{"formula": "trigonal La7Ti4OsO21", "sg": "P-3c1", "xc": "r2SCAN+U", "formation energy [eV per atom]": -3.45}